crystal; system; functional; remark; quadrupole coupling C_Q of ¹⁷O [MHz]
amorphous InGaZnO4; "O atom (bonded to 2 In, 1 Ga and 1 Zn; 3.91 Å from the defect) at an O vacancy holding one H (charge -1; as H on metal; the missing O was bonded to 1 In, 1 Ga and 1 Zn; nearest metals In at 1.8 Å, Zn at 1.9 Å, Ga at 2.1 Å, In at 2.7 Å and In at 3.5 Å)"; LAK on r2SCAN geometries; "such values missed their lab check; a learned potential made the glass; it may ionize in a larger cell; metals trap two of the electrons, and in HSE06 such forms are almost never as stable as charge +1"; -2.15